Within HSE06 on r2SCAN geometries, a Ga atom (bonded to 4 O; 3.37 Å from the defect) at interstitial H (charge +1; as a hydroxyl; nearest metals Ga at 2.4 Å, Ga at 2.6 Å, Zn at 2.6 Å, Ga at 2.6 Å and Zn at 3.2 Å) in a-GaZnO (Ga:Zn = 2:1) (remark: such values missed their lab check; a learned potential made the glass) is found to have a quadrupole coupling C_Q of ⁷¹Ga of -19.0 MHz.
Within HSE06 on r2SCAN geometries, a Ga atom (with a share of the trapped electrons; neighbours O at 1.90, 1.96 and 1.99 Å; nearest metal Zn at 2.60 Å; 1.54 Å from the defect) at an O vacancy (charge 0; the missing O was bonded to 1 Ga and 2 Zn; nearest metals Ga at 1.5 Å, Zn at 1.6 Å, Zn at 2.5 Å, Ga at 3.2 Å and Ga at 3.5 Å) in a-GaZnO (Ga:Zn = 5:1) (remark: such values missed their lab check; a learned potential made the glass) is found to have a quadrupole coupling C_Q of ⁷¹Ga of -27.7 MHz and a field-gradient asymmetry η of 0.05.
A Ga atom (with a share of the trapped electrons; neighbours O at 1.85, 1.94 and 2.00 Å; nearest metal Ga at 2.47 Å; 0.93 Å from the defect) at an O vacancy (charge 0; the missing O was bonded to 2 Ga and 1 Zn; nearest metals Ga at 0.9 Å, Ga at 2.0 Å, Zn at 2.2 Å, Zn at 2.9 Å and Ga at 3.2 Å) in amorphous In-Ga-Zn oxide (In:Ga:Zn = 2:3:1) was studied in HSE06 on r2SCAN geometries (remark: such values missed their lab check; a learned potential made the glass; includes a lasting rearrangement of the glass), where its quadrupole coupling C_Q of ⁷¹Ga equals -23.8 MHz and its field-gradient asymmetry η equals 0.69.
A Ga atom (bonded to 4 O at 1.79 to 1.95 Å) in a-InGaO (In:Ga = 2:1) (quenched, defect-free, sample ID 7) was studied in HSE06 on r2SCAN geometries (remark: such values missed their lab check; a learned potential made the glass), where its quadrupole coupling C_Q of ⁷¹Ga equals 25.5 MHz.